Calculated properties

| Compound | Space group | System | Theory | Remark | Result |
|---|---|---|---|---|---|
| cubic GaCoSc2 | No. 225 | - | r2SCAN+rVV10 | not the ground state; doubtful: the average over energy may be far from the value at the Fermi level itself, and can even change the other way | electronic DOS in a window of about ±0.4 eV centered on the Fermi energy 0.461 states/eV per atom |
| Pt8Cu3AgGa4 | Immm | - | r²SCAN | - | electronic DOS in a window of about ±0.4 eV centered on the Fermi energy 0.249 states/eV per atom; Pt2CuGa–Pt2AgGa mixing energy (I4/mmm endmembers as reference) 0.737 meV per atom |
| MgAuAg3 | C2/c | Al substituting for Mg, 1 in 6 | PET-MAD-S 1.6 (machine-learned potential) | - | substitutional energy 0.58 eV |
| MgCN2 | P63/mmc | - | r²SCAN | - | cell parameter a 3.262 Å; lattice constant c 9.422 Å |